First-principles data

We ran TASK on N_O near the a-HfO2/a-InGa3Zn2O8 interface (layer: amorphous InGa3Zn2O8, distance from interface 1: 2.3 Å, bonded atoms: 2 Ga + 1 In) (remark: one site in one model; includes a wider rearrangement of the stack; not converged with the cell's size; its depth differs with its charge; the same calculation in HSE06 missed its lab check) and found that its (+4/+1) charge transition level above the VBM of amorphous InGa3Zn2O8 is 1.40 eV.
When Zn_Al near the a-Al2O3/a-InGa3Zn2O8 interface (a-Al2O3 side, 1.3 Å from interface 2, site with 4 O nearest neighbors) is calculated with TASK (remark: one site in one model; one charge is only metastable; the glass itself may hold the carrier; a charge may be bound only by the small cell; the same calculation in HSE06 missed its lab check), the (0/-1) charge transition level above the VBM of amorphous InGa3Zn2O8 is 0.19 eV.